DFT results

Lu2CCl2 (space group P-3m1) was studied in HSE06, where its formation energy equals -1.69 eV/atom.
Within r2SCAN, GdLuO3 (space group R-3, rhombohedral) is found to have a formation energy of -3.74 eV/atom.
(C2H6O2Se)(CH4O2Se) (space group P1, triclinic) was studied in r2SCAN+D4, where its formation energy equals -0.42 eV/atom.
Within r2SCAN, NpZrF8 (space group I4122, tetragonal) is found to have a formation energy of -3.96 eV/atom.